B3LYP run on Ruddlesden–Popper Li2SrNb2O7 (I4/mmm) finished: calculated energy gap = 3.32 eV
HSE run on V2Mn3CoSn2 (R3m) (remark: doubtful) finished: calculated energy gap = 0.82 eV
r2SCAN+rVV10 run on Ni2Co7 (Immm) finished: calculated energy gap = 0.00 eV
HSE run on Au2CdGeS4 (I-42m) finished: calculated energy gap = 0.62 eV